Calculated properties

We ran HSE06 on S on O's site next to Sn on Hf's site in monoclinic HfO2 in P21/c (charge +1, spin 1/2, on the O site with 3 Hf at a mean 2.08 Å, about C1 symmetry, nucleus: O with 3 Hf at 2.08 to 2.14 Å, 2.97 Å from the atom with the most spin) (remark: this charge is never the stable one) and found that its atomic p spin population ρ_p (PAW sphere) is 0.023 electrons. We ran r²SCAN-D4//ωB97X-D3(BJ) on the gas-phase dissociative electron attachment e⁻ + AsMe2(tBu) → AsMe2⁻ + tBu (remark: not checked against measurements) and found that its thermochemical reaction threshold ΔE(0 K) is 1.56 eV. When perovskite-phase BaTiO3 with Mg occupying 1 of the Ti sites and La occupying 2 of the Ba sites in 8 formula units (most stable configuration found, fully relaxed, monoclinic Cm, pseudocubic a ≤ b ≤ c) is calculated with r²SCAN+rVV10 (remark: this method missed its lab check; functionals disagree on whether it's polar; the cell is polar, so this may be a frozen ferroelectric's response), the soft-mode frequency (E ∥ a) is 67 cm-1, the soft-mode frequency along the b axis is 156 cm-1, the frequency of the c-polarised soft phonon is 156 cm-1, the soft-mode share of the a-axis lattice permittivity is 0.65, the soft-mode fraction of the ionic dielectric constant along b is 0.20 and the fractional soft-mode contribution to ε_ion along c is 0.20. We ran r2SCAN on the (01-12) face of TiSi2 in P6_222 (C40 structure, 15.3 Å slab, relaxed in the 1×1 cell, cut between atomic planes 0.44 Å apart, with 1 Si per cell outermost on one side and 2 Si per cell on the other, on the side cut with 2 Si per cell outermost, for the Si atom 0.24 Å below the outermost atom) (remark: r2SCAN probably overstates the clean faces' magnetism) and found that its outward relaxation relative to the bulk-terminated position is 0.13 Å, its lateral displacement relative to the bulk-terminated position is 0.40 Å, its net Bader charge is -0.46 e and its nearest-neighbour Si-Si distance is 2.463 Å. When the reaction of Al(C2H5)F2 with HF to form AlF3 and C2H6 in the gas phase is calculated with ωB97X-D3(BJ), the entropy of activation at 298 K and 1 bar (singlet pathway, from separated reactants) is -144.3 J/(mol K) and the zero-point energy of the singlet transition state relative to the separated reactants is 1.8 kJ mol⁻¹. When the etch step (*Si)(*SiH)SiBr2 → the surface without it + SiBr2(g) (SiBr2 leaving; once the site has reacted with 1 HBr) on (110)-oriented silicon in which every top surface atom carries one H atom (simulation cell of 1.25 nm²) is calculated with r²SCAN+rVV10 (remark: this method missed its lab check on desorption), the reaction energy to separated products is 1.21 eV and the energy required to desorb the volatile reaction product is 0.46 eV. When HCO adsorbed on Mo(321) precovered with 5.4 I per nm² (1.11 nm² cell) is calculated with optB88-vdW//rev-vdW-DF2 (remark: the same calculation in rev-vdW-DF2 missed its lab check on clean surfaces), the E_f [CH4(g)/H2O(g)/H2(g) reference] is 1.02 eV and the ΔE_ads relative to the clean surface (positive = weaker adsorption) is 0.87 eV. We ran r2SCAN on an O atom (bonded to 3 Ga; 2.74 Å from the defect) at an O vacancy holding two H (charge 0; as two H on metals; the missing O was bonded to 3 Ga; nearest metals Ga at 1.8 Å, Ga at 2.1 Å, Ga at 2.2 Å, Ga at 3.1 Å and Zn at 3.4 Å) in amorphous oxide of Ga and Zn in the atomic ratio 5:1 (remark: such values missed their lab check; a learned potential made the glass) and found that its ¹⁷O quadrupole coupling C_Q (eQV_zz/h) is 5.09 MHz and its quadrupolar asymmetry parameter η_Q is 0.25.